- tetragonal NbAg3 (P4/nmm), -1.5% axial strain in the [001] direction: WC density of states within about 0.2 eV of the Fermi level 0.457 states/eV per atom
- Ti4SnN2 (Cmcm): PET-OMAD-S (machine-learned potential) formation energy -1.29 eV per atom